Calculations on the neutral O vacancy (site 3 of 6) in ordered In$_{0.5}$Ga$_{0.5}$AlO$_{3}$ (Cm, monoclinic) (30-atom host supercell, chemical potentials taken from the elemental phases) with GGA-PBEsol (remark: doubtful: it includes the strain energy of another functional's geometry) yield a formation energy of 4.01 eV.
Calculations on the neutral In vacancy in Ga$_{5}$In$_{2}$P$_{7}$ (Imm2, orthorhombic) (28-atom host supercell, chemical potentials taken from the elemental phases) with r²SCAN yield a formation energy of 4.37 eV.
Calculations on a neutral S antisite on the Se site in WTaS$_{3}$Se (P3m1, trigonal) (24-atom host supercell, chemical potentials taken from the elemental phases) with DFT-LDA (remark: doubtful: it includes the strain energy of another functional's geometry) yield a formation energy of -0.57 eV.
Calculations on neutral interstitial Li in antifluorite K$_{2}$S (in the potassium-rich limit, using a cell of 24 atoms) with WC (remark: doubtful: it includes the strain energy of another functional's geometry) yield a formation energy of 1.37 eV.